Calculated properties

| crystal | system | functional | remark | result |
|---|---|---|---|---|
| amorphous SiO₂ surface bearing 4.1 OH groups per nm² | reaction O-H* + Ru(tmm)(CO)3 → O-Ru(CO)3(tmm·H)* (Ru(tmm)(CO)3 = tricarbonyl(trimethylenemethane)ruthenium) at a full inhibitor layer of 1,2,4-triazole (bound by triazole + OH* → C2H2N3* + H2O; 3.4 per nm²), 1.45 nm² cell | rev-vdW-DF2//r2SCAN+rVV10 | not checked against measurements; an unconfirmed saddle; one patch of a glass that a learned potential made; the slab has a lower form | transition-state energy referenced to the reactants at infinite separation 1.62 eV; Ea from the adsorbed state 2.13 eV; increase in TS energy caused by the inhibitor, relative to the uninhibited surface, each at its best site 1.38 eV |
| amorphous Si₄₀C₄₄H₆₀ (SiC:H, [H] = 42 at.%) | reaction Si-CH3 + HF → Si-F + CH4 of one molecule with one Si-CH3 bond, at one 1.88 Å bond picked as typical, with the attacked Si bonded to 1 H and 3 C, and the leaving C to 3 H and 1 Si at angles of 109°, 111° and 115° to the bond | PBE0-D3(BJ) on r2SCAN+rVV10 geometries | barely checked against measurements; the glass is a bond-switching model; probably about 0.2 eV too low, to judge by coupled cluster on molecules | transition-state energy relative to the gas-phase molecule and pristine glass 1.66 eV; activation energy Ea from the lowest-energy pre-reaction state at the bond 1.43 eV |
| clean Si(001)-2x1 | reaction H2O(g) → OH* + H* (dissociative adsorption; OH goes to the Si atom and H to the Ge atom) at neighbouring atoms of two dimers in one row (bare Si and bare Ge), 2.36 nm² cell | r2SCAN+rVV10 | this method missed its lab check on barriers; the path was followed in a higher electronic state | apparent barrier referenced to separated reactants -0.47 eV; backward reaction barrier 1.69 eV |
| amorphous Al₂O₃ surface bearing 7.2 OH groups per nm² | reaction SiH3Me → SiH2Me* + H* (SiH3Me = methylsilane), 1.11 nm² cell | optB88-vdW//r2SCAN+rVV10 | r2SCAN+rVV10 missed its lab check on barriers; one patch of a glass that a learned potential made; the slab has a lower form | transition-state energy referenced to the reactants at infinite separation 0.47 eV |
| bare W(110) surface | reaction Ru(EtCp)2 → C14H17Ru* + H* (by C-H scission; Ru(EtCp)2 = bis(ethylcyclopentadienyl)ruthenium) at a full inhibitor layer of 3-hexyne (bound by hexyne → C6H9* + ½ H2; 3.4 per nm²), less one molecule per cell,, 1.48 nm² cell | r2SCAN+rVV10 | not checked against measurements | transition-state energy referenced to the reactants at infinite separation 0.20 eV; Ea from the adsorbed state 1.09 eV; increase in TS energy caused by the inhibitor, relative to the uninhibited surface, each at its best site 4.22 eV; E(adsorbed products) − E(separated reactants) -1.38 eV |
| H-passivated Si(100)-2×1 with each dimer atom bonded to one H | reaction [C4H9O3P]H* + MoO2Cl2 → [C4H9O3P]MoO2Cl* + HCl at a full inhibitor layer of butylphosphonic acid (bound by BuPO3H2 + H* → PC4H10O3* + H2; 5.1 per nm²), 1.18 nm² cell | rev-vdW-DF2//r2SCAN+rVV10 | not checked against measurements; from a constrained structure, not a true saddle; the products lie above the transition state | transition-state energy referenced to the reactants at infinite separation 1.17 eV |
| bare Cu(111) | reaction HfCp(NMe2)3 → Hf(C5H5)(NMe2)2* + NMe2* (HfCp(NMe2)3 = (cyclopentadienyl)tris(dimethylamido)hafnium) at a full inhibitor layer of 1,3-dimethylimidazol-2-ylidene (bound by IMe → C5H7N2* + ½ H2; 3.4 per nm²), 1.48 nm² cell | r2SCAN+rVV10 | not checked against measurements; a surface atom is drawn up, over an unknown barrier; from a constrained structure, not a true saddle | transition-state energy referenced to the reactants at infinite separation 2.93 eV; Ea from the adsorbed state 3.75 eV; increase in TS energy caused by the inhibitor, relative to the uninhibited surface, each at its best site 3.70 eV |
| amorphous HfO2 with 6.7 OH per nm² | reaction Hf(NMe2)4 → HfC8H24N4(H)* (in which the surface's O-H bond parts, with what it took from the surface in brackets; Hf(NMe2)4 = tetrakis(dimethylamido)hafnium) at a full inhibitor layer of 2,2,6,6-tetramethyl-3,5-heptanedione (enol) (bound by Hthd + OH* → C11H19O2* + H2O; 1.7 per nm²), 1.19 nm² cell | ωB97M-V//r2SCAN+rVV10 | not checked against measurements; one patch of a glass that a learned potential made | transition-state energy referenced to the reactants at infinite separation 0.83 eV; Ea from the adsorbed state 1.58 eV; increase in TS energy caused by the inhibitor, relative to the uninhibited surface, each at its best site 3.47 eV; E(adsorbed products) − E(separated reactants) -0.72 eV |